Cu3Al (Pmmn), Al-rich by 0.2 at.%, lattice parameter a smaller than b
functional: r2SCAN + dilute-defect thermodynamics
remark: this method missed its lab check on diffusion in compounds; a lower path may exist
effective activation energy for diffusion along c via the Al antisite-vacancy pair at 300 °C (formation + migration): 1.81 eV
effective activation energy for diffusion along c via the Cu antisite-vacancy pair at 300 °C (formation + migration): 3.34 eV
total effective activation energy along c for diffusion by vacancy pairs (divacancies) at 300 °C, formation plus migration: 3.58 eV

CuAl (C2/m), 0.2 at.% Cu-rich, unit cell with β = 125°
functional: r2SCAN + dilute-defect thermodynamics
remark: this method missed its lab check on diffusion in compounds; a lower path may exist
apparent b-axis diffusion activation energy at 300 °C, Al antisite–vacancy complex mechanism, formation plus migration: 2.96 eV
apparent b-axis diffusion activation energy at 300 °C, Cu antisite–vacancy complex mechanism, formation plus migration: 1.94 eV